Simulation summary

MgBe3S2Se2 (R3m, rhombohedral) by PET-OMat-S (machine-learned potential) -> energy of formation -0.93 eV/atom
Al2CoIr (Fm-3m, cubic) by DFT-r2SCAN -> energy of formation -0.79 eV/atom
Na2LiCrF7 (Ima2) by PBE+U -> energy of formation -2.92 eV/atom
MoW3Se6Te2 (Pmm2, orthorhombic) by PET-OMat-S+D3(BJ) (machine-learned potential) -> energy of formation -0.45 eV/atom
Ga2Ag2Se3Te (P3m1, trigonal) by PET-OMAD-S (machine-learned potential) (remark: doubtful: it includes the strain energy of another functional's geometry) -> energy of formation 0.01 eV/atom
NiCo4Fe3 (Amm2, orthorhombic) by rSCAN (remark: doubtful: it includes the strain energy of another functional's geometry) -> energy of formation 0.04 eV/atom
ZnHg2Te3 (Imm2, orthorhombic) by PET-OMat-S (machine-learned potential) -> energy of formation -0.26 eV/atom
Ga2NP (P3m1, trigonal) by SevenNet-0 (machine-learned potential) -> energy of formation -0.14 eV/atom
GeSb2S4 (I-4m2, tetragonal) by optB88-vdW -> energy of formation -0.33 eV/atom
SbTaAs2Cl2 (P-6m2, hexagonal) by PBE+D3(BJ) -> energy of formation -0.21 eV/atom
AlGaO3 (Cm, monoclinic) by RPBE (remark: doubtful: it includes the strain energy of another functional's geometry) -> energy of formation -2.13 eV/atom
GaCr9GeSi (Pmm2, orthorhombic) by DFT-PBE -> energy of formation -0.16 eV/atom
BaSn (Cmcm) by DFT-PBE (remark: doubtful: it includes the strain energy of another functional's geometry) -> energy of formation -0.70 eV/atom
Ge2BiSb3Te8 (Cm, monoclinic) by MACE-MPA-0 (machine-learned potential) -> energy of formation -0.03 eV/atom
Ta2Nb3C5 (R-3m) by r²SCAN+D3(BJ)-ATM (remark: doubtful: it includes the strain energy of another functional's geometry) -> energy of formation -0.72 eV/atom
AlIn5Sb6 (Immm, orthorhombic) by DFT-PBEsol (remark: doubtful: it includes the strain energy of another functional's geometry) -> energy of formation 0.08 eV/atom